[r2SCAN] Lu2RhAl4Si2(001) surface (I4/mmm): surface energy per unit area = 1.22 J m⁻²
[HSE06] rubidium dititanate (Rb2Ti2O5) (C2/m): net magnetization = 0.00 Bohr magnetons per atom
[r2SCAN+rVV10] Hg4TeSe3 (Pmn21), (230) surface (remark: perhaps lowered by a distortion): surface energy per unit area = 0.23 J m⁻²
[r2SCAN] In3GaAl8Sb12(101) surface (P1): surface energy per unit area = 0.55 J m⁻²
[r2SCAN+U] Ni16Sn15PO48 (R3): volumetric mass density = 6.59 g/cc, formation energy ΔEcp relative to the most competing phases = 96 meV/atom, density of states at the Fermi energy = 0.03 per eV per atom
[r2SCAN] TiCo5 (Cmmm): average energy of a set of vacancies = 1.59 eV
[r2SCAN+rVV10] MnHfBr6 (P-31c): volume per atom = 29.6 A^3/atom
[RPBE] BaCu3O4(001) surface (Cmmm) (remark: relaxed again to a volume 9% larger than its try's): energy of hydrogen adsorption with the revised Perdew–Burke–Ernzerhof (RPBE) functional = -0.45 eV
[r2SCAN] Bi2O2Te (I4/mmm): compression modulus = 80 GPa
[r2SCAN] hafnium(I) chloride (HfCl) (R-3m): formation energy = -1.48 eV atom⁻¹
[r2SCAN] CaAu2Al3 (C2/m): volume per atom = 19.4 A^3/atom
[r2SCAN+U] NaCrW2O8 (P2/c): net magnetization = 0.00 Bohr magnetons per atom
[vdW-DF3-opt2] InAsSe (Pnma): volume per atom = 26.6 A^3/atom
[DD-RSH-CAM] neodymium tin oxide (Nd2Sn2O7) (Fd-3m) (remark: 4f levels left out): calculated band gap Eg = 5.64 eV [experiment: band gap = 3.5 eV (pyrochlore)]
[r2SCAN] La4ReSi5O18 (P1): volume per atom = 14.9 A^3/atom
[r2SCAN] pyrochlore praseodymium stannate(211) surface (remark: may be polar): surface energy per unit area = 1.90 J m⁻²
[r2SCANh] Tl7AuTi8W8O40F8 (Cm), no spin: calculated band gap Eg = 3.09 eV
[r2SCAN] IrGa2 (Fm-3m): volumetric mass density = 10.85 g/cc, formation energy ΔEcp relative to the most competing phases = 71 meV/atom, crystal binding energy relative to isolated atoms = 4.70 eV atom⁻¹, density of states at the Fermi energy = 0.41 per eV per atom
[r2SCAN] SrMgAu5 (I-4m2): net magnetization = 0.00 Bohr magnetons per atom
[RPBE] Pd13B2(001) surface (P-1): surface energy per unit area = 1.25 J m⁻²
[band alignment (HSE06, as a correction to r2SCAN)] ZnSb2O4 (P42/mbc), (110) surface: electron barrier height Φe from cubic SiC calculated with HSE06 = 0.66 eV, Ev(cubic SiC) − Ev at the HSE06 level = 0.74 eV, HSE06 barrier height min(Φe, Φh) from SiC (cubic) for the most stable surface orientation = 0.66 eV
[r2SCAN] Mg2Ti4O9 (P-3): formation energy = -3.21 eV atom⁻¹
[r2SCAN+rVV10] LiSc3O4(100) surface (I4/mmm): surface energy per unit area = 1.37 J m⁻²
[r2SCAN, against HSE06's band edges] K2Te2 (P63/mmc), interstitial H: min(ET − EV, EC − ET) for the deepest defect level = 0.48 eV, acceptor ionization energy = 0.98 eV, formation energy of interstitial H⁺ with the Fermi level at the valence band maximum = 1.22 eV